Formula, Symmetry, System, Theory, Density of states within about 0.4 eV of the Fermi level [states/eV per atom]
rhombohedral CMo₃P₂, R32, -, GGA-PBE, 0.428
trigonal Si₂Sn, P3m1, "neutral silicon antisite on the tin site (site 2 of 4), supercell of 36 atoms", rSCAN, 0.065